| Compound | Symmetry | Case | Method | Remark | Result |
|---|---|---|---|---|---|
| C₄H₄BrCsN₂O₃ | #14 | (100) facet, terminated by H over H and O | r2SCAN+rVV10 | - | out-of-plane displacement of outer hydrogen atoms (positive away from the slab centre) 0.32 Å |
| hexagonal antiperovskite Ba₃SbN | - | hole self-trapping | r2SCAN+rVV10 | no self-trapped carrier was found | trapping energy E_trap 0.00 eV |
| FeRh₄Si₂ | #166 | (0001) facet, terminated by Rh over Si | DFT (r2SCAN) | - | out-of-plane displacement of outer rhodium atoms (positive away from the slab centre) -0.09 Å |
| Ag2HgGeTe2S2 | C2 | (001) surface, ending in half a plane of Hg over Te | r2SCAN+rVV10 | - | average surface energy 0.39 J/m^2; mean tensile surface stress τ (in-plane average) 0.3 N/m |
| Li2Nd2Ge3 | Cmcm | (010) surface, ending in 2 Li over Ge and, on the other side, ending in Nd over 2 Ge | DFT (r2SCAN) | - | average surface energy 1.22 J/m^2; mean tensile surface stress τ (in-plane average) 0.6 N/m |
| Ca₂LaNbO₆ | #7 | point defect Ce_Ca, 2a (0.23, 0.25, 0.75), allowed μ_i giving the lowest defect ΔH_f | r2SCAN with HSE06 band edges | further charges may be stable | midgap formation energy -1.64 eV |
| alpha-quartz SiO₂ | #154 | Cuᵢ-C_O | hybrid DFT (HSE06) | the host may rearrange around C_O–Cu_i(-3); C_O–Cu_i(-3) may not be converged | charge-state transition level (−/3−) referenced to the VBM 7.47 eV; charge-state transition level (−/3−) under the CBM 0.31 eV |
| BaAs₂O₆ | #15 | (021) facet, terminated by 3 O over O | DFT (r2SCAN) | - | energy of occupied surface states above the valence band maximum 0.36 eV; direction-averaged surface stress (tensile positive) 0.8 N/m |
| Sc₂Mg₂CuAu₂Zn | #115 | (001) facet, terminated by half a plane of AuZn over ScMg | DFT (r2SCAN) | - | direction-averaged surface stress (tensile positive) 0.9 N/m |
| beta-Ga₂O₃ | - | Hᵢ-C_O | hybrid DFT (HSE06) | C_O–H_i(+5) may not be converged; the host may rearrange around C_O–H_i(+5); shallow levels aren't counted | highest thermodynamically stable charge state 5 e |
| Rb₂Ag(SCN)₃ | #14 | (110) facet, terminated by half a plane of Ag over Ag | DFT (r2SCAN) | - | out-of-plane displacement of outer silver atoms (positive away from the slab centre) -0.74 Å |
| α-Al2O3 | R-3c | Ca on Al's site next to a vacancy of Al | DFT (r2SCAN) | Ca_Al–v_Al(-4) may not be converged; Ca_Al–v_Al can rearrange into a lower defect | charge-state transition level (3−/4−) referenced to the VBM 2.10 eV |
| MnGe₃Br₈ | #166 | - | r2SCAN+U+rVV10 | - | ΔE_hull 14 meV per atom; volumetric mass density 4.39 g/cc |
| delafossite CuScO2 | R-3m | C on O's site | r2SCAN with HSE06 band edges | - | ZPL position for electron capture by a center of charge 0 1.86 eV; Franck–Condon shift for electron capture at charge 0 0.49 eV; mean phonon energy ħω for electron capture at q = 0 56 meV; Huang–Rhys factor S (lower bound, electron capture, q = 0) 8.7; classical barrier for nonradiative electron capture in the 0 charge state 0.96 eV; vertical emission energy for radiative electron capture by the 0 state 1.37 eV |
| ordered Cd₀.₂Zn₀.₈Se | #119 | point defect Se_Cd | hybrid DFT (HSE06) | further charges may be stable | charge-state transition level (2+/+) referenced to the VBM 0.08 eV; charge-state transition level (2+/+) under the CBM 2.03 eV; charge-state transition level (+/0) referenced to the VBM 0.41 eV; charge-state transition level (+/0) under the CBM 1.71 eV; charge-state transition level (0/2−) referenced to the VBM 1.78 eV; charge-state transition level (0/2−) under the CBM 0.33 eV |
| YCo2B2 | I4/mmm | (101) surface, ending in B over Co | DFT (r2SCAN) | - | out-of-plane displacement of outer boron atoms (positive away from the slab centre) -0.13 Å |
| NbS3-I | P-1 | F on S's site, site 2i at 0.04 0.13 0.84 | hybrid DFT (HSE06) | - | charge-state transition level (+/0) referenced to the VBM 0.27 eV; charge-state transition level (+/0) under the CBM 0.82 eV; charge-state transition level (0/−) referenced to the VBM 0.76 eV; charge-state transition level (0/−) under the CBM 0.33 eV |
| GaAlSe₃ | #36 | - | r2SCAN+rVV10 | - | nearest-neighbour bond length d(Ga–Se) 2.35 Å; nearest-neighbour bond length d(Al–Se) 2.51 Å |
| Ti₆In₂O | #12 | (100) facet, terminated by TiIn over 2 Ti | DFT (r2SCAN) | - | surface formation energy 1.68 J/m^2 |
| Mg2HfO4 | C2/m | Al on Hf's site | r2SCAN with HSE06 band edges | further charges may be stable | charge-state transition level (0/−) referenced to the VBM 1.62 eV; charge-state transition level (0/−) under the CBM 3.86 eV |
| Mg₅CdO₆ | #12 | point defect v_Cd⁰, Cd-rich | DFT (r2SCAN) | - | defect formation energy 4.33 eV |
| Rb2CdCl4 | I4/mmm | interstitial Cd | r2SCAN+rVV10 with HSE06 band edges | further charges may be stable | ZPL for capture of a valence-band hole (initial charge state 0) 2.77 eV; lattice relaxation energy for hole capture by the 0 charge state 1.45 eV; mean energy of the phonons coupled to hole capture by a centre of charge 0 15 meV; Huang–Rhys factor S (lower bound, hole capture, q = 0) 98.2; crossing-point barrier for nonradiative multiphonon hole capture by the center in charge state 0 0.30 eV; PL band maximum ħω_max for radiative capture of a VBM hole in charge state 0 1.32 eV |
| hexagonal BN | - | point defect Fe_B | r2SCAN+rVV10 with HSE06 band edges | - | ZPL for capture of a valence-band hole (initial charge state -1) 3.73 eV; lattice relaxation energy for hole capture by the -1 charge state 0.51 eV; mean energy of the phonons coupled to hole capture by a centre of charge -1 105 meV; crossing-point barrier for nonradiative multiphonon hole capture by the center in charge state -1 5.08 eV; PL band maximum ħω_max for radiative capture of a VBM hole in charge state -1 3.22 eV; photoluminescence linewidth at room temperature for recombination of a valence-band hole with the defect in charge state -1 0.55 eV |
| BaMgO₂ | #129 | point defect Mgᵢ | r2SCAN with HSE06 band edges | further charges may be stable | charge-state transition level (2+/+) referenced to the VBM 4.12 eV; charge-state transition level (2+/+) under the CBM 0.07 eV; charge-state transition level (+/0) referenced to the VBM 4.17 eV; charge-state transition level (+/0) under the CBM 0.02 eV |